DFT results

At the HSE level, the Zr–vacancy complex (Zr_{La}–V_{O}) in hexagonal lanthanum(III) oxide in P-3m1, #164 (charge -2, spin 3/2, on the O site with 4 La at a mean 2.39 Å, about C3v symmetry, nucleus: La with 7 O at 2.39 to 2.79 Å, 3.87 Å from the atom with the most spin, mean of 3 alike) (remark: hardly checked against measurements for such a metal; the orbital term is left out, and may be large; the isotropic part lacks core polarization) shows a principal ¹³⁹La hyperfine value (smallest in size) of 0.52 MHz, a principal ¹³⁹La hyperfine value (middle in size) of 0.81 MHz and a principal ¹³⁹La hyperfine value (largest in size) of 2.62 MHz.